First-principles data

We ran r2SCAN+rVV10 on ZrSnTe4 (space group Cmc21) and found that its heat of formation is -0.64 eV per atom.